Task: estimate the r²SCAN+rVV10//rev-vdW-DF2 result for the elementary step Ir(CH2CHCH2)(CO)3* + O* ⟶ Ir(CH2CCH2)(CO)3* + OH* on O-precovered Ir(211) at 7.7 O per nm² (simulation cell of 1.82 nm² in the surface plane) (remark: the same calculation in rev-vdW-DF2 missed its lab check on clean surfaces' barriers; an adsorbed state may be short-lived; it may split as it lands; the barrier may be too high, as the path starts above the reactants' lowest state).
Answer: activation energy relative to the separately adsorbed reactants 1.78 eV